Simulation summary

vacuum-separated HfO2 (100) slab containing 8 cation planes and constructed from the tetragonal structure (space group P42/nmc), planes indexed in a 3.6 Å × 3.6 Å × 5.2 Å cell, peroxide-type O adatom coverage of 1 per 37 Å² cell on each face; HSE06 on r²SCAN+rVV10 geometries (remark: not checked against measurements); energy of the uncleaved crystal above the bulk monoclinic phase (space group P21/c) 154.7 meV per cation
Pca2_1 ZrO2 (101) slab in vacuum (8 cation layers), polar axis along c, 1×2 cell, OH⁻ added to the positive face and H⁺ to the negative face, 3 of each per 74 Å² cell; r²SCAN on r²SCAN+rVV10 geometries (remark: not checked against measurements); energy of the uncleaved crystal above the bulk monoclinic phase (space group P21/c) 50.0 meV per cation